1. L12 AuPd<sub>3</sub>, (110) biaxial strain, ε = +1%: PET-OMAD-S (machine-learned potential) wavenumber of the lowest-lying optical phonon at the Brillouin zone centre (negative if imaginary) 123.3 cm-1
2. SnSi3 (P-4m2), +2.25% uniaxial strain along [110]: revPBE wavenumber of the lowest-lying optical phonon at the Brillouin zone centre (negative if imaginary) 102.1 cm-1
3. Ti (P6/mmm), +1.6% biaxial strain in the (11-20) plane: MACE-MPA-0 (machine-learned potential) wavenumber of the lowest-lying optical phonon at the Brillouin zone centre (negative if imaginary) 81.95 cm-1
4. cubic SrSnO3 (Pm-3m): GGA-PBE wavenumber of the lowest-lying optical phonon at the Brillouin zone centre (negative if imaginary) 54.71 cm-1, mean clamped-ion dielectric constant 4.423
5. GeSeSnTe (R3m): rVV10 wavenumber of the lowest-lying optical phonon at the Brillouin zone centre (negative if imaginary) 57.82 cm-1
6. ordered Ta<sub>0.4</sub>Nb<sub>0.6</sub>N (R-3m): PET-MAD-S 1.6 (machine-learned potential) wavenumber of the lowest-lying optical phonon at the Brillouin zone centre (negative if imaginary) 70.86 cm-1
7. ordered Mg<sub>0.5</sub>Zn<sub>0.5</sub>O (Cmmm), +1.6% biaxial (001) strain at constant perpendicular cell length: GGA-PBE wavenumber of the lowest-lying optical phonon at the Brillouin zone centre (negative if imaginary) 78.04 cm-1
8. Hg<sub>2</sub>MgSTe<sub>2</sub> (Imm2), under uniaxial strain of +2% in the [100] direction: LDA (remark: doubtful: the pseudopotential, basis or grid may have caused an error) wavenumber of the lowest-lying optical phonon at the Brillouin zone centre (negative if imaginary) 18.56 cm-1
9. CGe<sub>3</sub> (P-4m2): GGA-PBE wavenumber of the lowest-lying optical phonon at the Brillouin zone centre (negative if imaginary) 95.50 cm-1
10. Ti3Ta3Al2C4 (P3m1): MACE-MPA-0 (machine-learned potential) wavenumber of the lowest-lying optical phonon at the Brillouin zone centre (negative if imaginary) 55.84 cm-1
11. GaInO<sub>6</sub>Y<sub>2</sub> (P-6m2): MACE-MPA-0 (machine-learned potential) wavenumber of the lowest-lying optical phonon at the Brillouin zone centre (negative if imaginary) 42.45 cm-1
12. TiSiO4 (Cmmm): rigid-ion Morse (force field) wavenumber of the lowest-lying optical phonon at the Brillouin zone centre (negative if imaginary) 38.57 cm-1
13. zirconium(IV) oxide (P3<sub>1</sub>21): GGA-PBEsol wavenumber of the lowest-lying optical phonon at the Brillouin zone centre (negative if imaginary) 24.85 cm-1, mean clamped-ion dielectric constant 2.857, isotropically averaged refractive index n(λ → ∞) 1.690, refractive index difference n<sub>e</sub> − n<sub>o</sub> 0.024 [experimental value: ZrO2 (baddeleyite, P21/c): size of the birefringence 0.07 (single crystal, at 589 nm); ZrO2 (phase not stated): electronic permittivity 4.8 (from refractive index squared), refractive index 2.17]
14. AsB<sub>2</sub>N (P-6m2), at the lattice parameters of B<sub>2</sub>NP: vdW-DF-C09 wavenumber of the lowest-lying optical phonon at the Brillouin zone centre (negative if imaginary) -420.6 cm-1
15. Ag<sub>2</sub>O<sub>2</sub>Pd (Immm): GGA-PBE wavenumber of the lowest-lying optical phonon at the Brillouin zone centre (negative if imaginary) 30.58 cm-1
16. gallium monosulfide, two-dimensional crystal, +1.2% in-plane biaxial strain: PET-OMat-S (machine-learned potential) wavenumber of the lowest-lying optical phonon at the Brillouin zone centre (negative if imaginary) 68.49 cm-1